First-principles data

- BaCdF₄ (Cmc2₁), keeping the BaMgF₄ lattice: GGA-PBEsol static k value 8.5
- InSeF (P63mc): r²SCAN (remark: doubtful) static k value 21.9
- CdSnO₃ (P2₁/m), -1.5% [010] uniaxial strain: r²SCAN static k value 9.3
- Be₃Zn₅S₈ (P3m1): GGA-PBEsol static k value 8.4
- Na₄H₂O₂BrCl (Pm): r²SCAN static k value 6.5
- In2S3 (C2/m): r²SCAN static k value 25.9 [experimental value: In2S3 (β, I41/amd): static permittivity = 13.5 (300 K, n-type)]
- 21R-SiC, +3.6% uniaxial deformation along [11̄00], cell otherwise fixed: r²SCAN static k value 10.1 [experimental value: unstrained SiC (4H, P63mc): static permittivity = 10 (300 K)]
- SrCu₂O₂ (I4₁/amd), -2% [001] uniaxial strain: r2SCAN+D4 static k value 14.9
- CsRbLi₂Te₂ (P4mm), keeping the CsRbLi₂Se₂ lattice: r²SCAN static k value 6.8
- CaSnO3 (Cmcm), -1% uniaxial strain along [100]: r²SCAN static k value 12.3 [experimental value: unstrained CaSnO3 (perovskite, Pnma): static permittivity = 14 (ceramic, 293 K, at 1 MHz)]
- MgCd₂S₃ (Cmc2₁): r2SCAN+D3(BJ) static k value 7.8
- LaCuSnS₃ (P2₁/m): GGA-PBEsol static k value 24.7
- Na2RaSiS4 (I-42m): GGA-PBEsol static k value 9.7
- KNa₂VSe₄ (I4̄2m): r2SCAN+D3(BJ) (remark: doubtful) static k value 10.3
- CuAgB₂S₂Se₂ (C2), (010) in-plane biaxial strain of -1.6%: GGA-PBEsol static k value 10.7
- Mg₂ZnCdPt₂O₈ (Imm2): GGA-PBEsol (remark: doubtful) static k value 10.3
- ordered Ga₀.₄Al₀.₆N (Imm2): GGA-PBEsol static k value 9.2
- Mg₂SnSiO₆ (R3): GGA-PBEsol static k value 10.5
- Ca₂CdO₃ (Immm): GGA-PBEsol static k value 16.0
- CdN6 (C2), +2.4% uniaxial strain along [100]: r²SCAN static k value 8.1
- Cd₂PbO₄ (C2/m): r²SCAN (remark: doubtful) static k value 17.2
- Ba2AlIn3Se4Te4 (Pm): r²SCAN static k value 11.1
- Cs2SeI4 (I4/mmm), +3% biaxial strain in the (001) plane: r²SCAN static k value 6.7
- KIrS₂ (R3̄m): GGA-PBEsol static k value 11.1
- LiO (C2/m): r²SCAN static k value 6.5
- HgP2 (Pna21), +1.5% uniaxial strain along [001]: r²SCAN static k value 15.5
- CdGa₂O₄ (Fd3̄m), keeping the CdIn₂O₄ lattice: r²SCAN static k value 27.4
- KInSi₂O₆ (C2/c): GGA-PBEsol static k value 7.4
- Mg3S2Se (Immm): PBEsol+D3(BJ) static k value 14.3
- Ga₂SiS (I4̄2d), +2% [100] uniaxial strain: GGA-PBEsol (remark: doubtful) static k value 15.9
- Ga₂Al₂BN₅ (Imm2): GGA-PBEsol static k value 14.7
- Cs₂TaOF₅ (I4mm): r²SCAN static k value 6.1